At the r²SCAN level, Rb4TlAc3O8 (R-3m, #166) shows an occupation n_6d per Ac atom of 1.2, an Ac 6d-band center vs. VBM (occupied states) of -1.71 eV, an occupation n_5f per Ac atom of 0.5, an Ac 5f-band center vs. VBM (occupied states) of -1.29 eV, an occupation n_2p per O atom of 4.9 and an O 2p-band center vs. VBM (occupied states) of -1.12 eV.